First-principles data

Formula  Case  Theory  Remark  log10 of the rate constant in s⁻¹ from the pre-reaction complex at 25 °C  log10 of the number of reactions per bond per second at 25 °C when equilibrated with the gas at 1 bar
FSG dielectric (SiOF) with [F] = 7 at.% (Si36F8O68)  reaction Si-F + H2S → Si-SH + HF of one molecule with one Si-F bond, one representative site, reacting bond 1.58 Å, attacked Si coordinated by F (1.58 Å) and 3 O (1.60, 1.60, 1.62 Å), leaving F by 1 Si  transition-state theory on r2SCAN+rVV10  not checked against measurements; the glass is a bond-switching model; may be several orders of magnitude too high; no tunnelling or back reaction  -24.7  -24.8